Calculated properties

We ran Stillinger-Weber (force field) on Zn4Te3S [P-43m] and found that its energy of mixing from ZnTe and ZnS in the F-43m structure is 27.16 meV/atom.